Simulation summary

monoclinic CdHgZn2Te4 in Cm by DFT-HSE06 -> volume per atom 32.1 Å^3/atom
Ga5PAs2Sb2 in Imm2 by HSE12s -> polycrystalline longitudinal sound velocity 4.926 km s⁻¹, polycrystalline shear wave velocity 2.915 km s⁻¹, elastic Debye temperature θD 330.4 K
tetragonal ZrSiO4 in P4/nbm by DFT-r2SCAN -> crystal density 5.202 g/cm3, mean nearest-neighbour (NN) spacing 1.751 Å, a-axis lattice constant 5.096 Å, unit-cell parameter c 4.507 Å, average of the 6 shortest interatomic distances from the Zr site 2.211 Å [observed: ZrSiO4 (zircon (high), I41/amd): density = 4.68 g/cm³]
AuRhTe2 in R-3m by DFT-r2SCAN (remark: without LO-TO splitting) -> highest optical phonon frequency at Γ 231 cm-1
hexagonal YRuGa in P-62m by MS0 -> electronic density of states near the Fermi level (within about 0.2 eV) 0.733 states/eV per atom
orthorhombic MgSiSb2 in Pna2_1 by DFT (LDA) -> theoretical direct band gap 0.894 eV
In3AlP3As in Pmm2 by DFT-HSE06 -> theoretical bandgap 1.57 eV
SrPb2S3 in P-3m1 by PET-MAD-S 1.6 (machine-learned potential) -> volume per atom 27.1 Å^3/atom